Simulation summary

Within hybrid DFT (HSE06), FrPtAtO6 (P312) is found to have a computed smallest valence-to-conduction band separation at the same k-point of 2.27 eV, a computed E_gap with SO coupling of 1.90 eV and a computed smallest direct gap including spin–orbit coupling (SOC) of 1.98 eV. Within DFT (r2SCAN), KBi2SbO6 (R3) is found to have an electron occupation of the 5s subshell per antimony atom of 0.7, a mean energy of the filled antimony 5s states measured from the valence band edge of -8.00 eV, an electron occupation of the 5p subshell per antimony atom of 1.1, a mean energy of the filled antimony 5p states measured from the valence band edge of -4.72 eV, an electron occupation of the 2p subshell per oxygen atom of 5.0 and a mean energy of the filled oxygen 2p states measured from the valence band edge of -2.65 eV. AgAs2NaO6 (C2/c) was studied in DFT (r2SCAN), where its r2SCAN gap without SOC equals 1.71 eV. Within DFT (r2SCAN), Sr2Pd8P (Amm2) is found to have an electron occupation of the 4d subshell per palladium atom of 9.4, a Pd 4d-band center vs. EF (occupied states) of -2.67 eV, an electron occupation of the 3p subshell per phosphorus atom of 3.6 and a P 3p-band center vs. EF (occupied states) of -4.61 eV. Within DFT (r2SCAN), IrSc2Si3 (Cm) is found to have an Im ε_inter at ħω = 3 eV of 16 and an Im ε_inter at ħω = 5 eV of 11. Within r2SCAN+U, CuLa4Mn3O12 (P-1) is found to have a magnetic moment at the Cu site of -0.65 μ_B. Within DFT (r2SCAN), Ga2LaPtRh (P4/nmm) is found to have a mean atoms-in-molecules (AIM) basin volume for La of 21.1 Å3, a mean atoms-in-molecules (AIM) basin volume for Rh of 20.3 Å3, a mean atoms-in-molecules (AIM) basin volume for Pt of 25.7 Å3 and a mean atoms-in-molecules (AIM) basin volume for Ga of 14.3 Å3. Within DFT (r2SCAN), OSc4Sn (C2/c) is found to have a N(EF) including spin-orbit coupling of 0.38 per eV per atom. Cu2O4W (P-1) was studied in DFT (r2SCAN), where its second-order elastic constant C45 equals 0.0 GPa, its second-order elastic constant C46 equals -0.7 GPa and its second-order elastic constant C56 equals 2.5 GPa. Within DFT (r2SCAN), AuCuIn (Imma) is found to have a copper 3d density of states at the Fermi energy per eV per copper atom of 0.091, a gold 5d density of states at the Fermi energy per eV per gold atom of 0.096, an indium 5s density of states at the Fermi energy per eV per indium atom of 0.13 and an indium 5p density of states at the Fermi energy per eV per indium atom of 0.36. ordered Ba0.5Ca0.5CdF4 (Pmmm) was studied in DFT (r2SCAN), where its principal EFG component Vzz at the Ba site equals -7.26 ×10²¹ V/m², its (Vxx − Vyy)/Vzz at the Ba site equals 0.12, its magnitude of CQ(Ba) equals 41.4 MHz, its highest nuclear quadrupole resonance frequency of barium equals 20.8 MHz, its principal EFG component Vzz at the Ca site equals -1.55 ×10²¹ V/m² and its (Vxx − Vyy)/Vzz at the Ca site equals 0.78. Within DFT (r2SCAN), Cu2MnNi9 (P4/mmm) is found to have a resistivity × MFP, worst axis of 9.48 ×10⁻¹⁶ Ω m² and a current spin polarisation P of 53 %.